First-principles data

Crystal; Space group; Method; Theoretical energy band gap [eV]
Fr2Cu2TiTe4; C222; r²SCAN+D3(BJ); 1.19